Simulation summary

LDA gives Ir$_4$Mg$_3$V (No. 166) an electronic DOS in a window of about ±0.2 eV centered on the Fermi energy of 0.398 states/eV per atom.
r2SCAN-L predicts that CInSc$_2$Y (No. 123) has an electronic DOS in a window of about ±0.2 eV centered on the Fermi energy of 0.160 states/eV per atom.